Formula; Space group; Case; Functional; net spin moment [Bohr magnetons per atom]
AlMn4C2As; P-6m2; (11-20) surface, 5.8 Å film; HISS; 1.54
RhCrTi2; P4/mmm; (110) surface, 6.4 Å film; DFT-PBEsol; 0.45
ErNa3Cl6; P21/c; -; DFT-PBEsol; 0.30
In4Eu; -; (110) film, about 9 Å thick, with Mg for the outermost In; DFT-HSE06; 1.44
Pt4Ni3Co; P1; -; DFT-PBEsol; 0.69
Cs2CuMnCl6; I4/mmm; -; PBEsol+SOC; 0.40
HfCrAl4; Pmma; (001) surface, 19.7 Å film; HSE12; 0.47
Ti3Mo2Co; P4/mmm; -; DFT-r2SCAN; 0.03